Simulation summary

Formula, Symmetry, Case, Theory, Energy relative to the unstrained cell [meV/atom], Shear stress [GPa]
Hf2TiWSi8, C222, +3.38% shear deformation between [001] and [100], PET-OMAD-S (machine-learned potential), 5.098, 3.345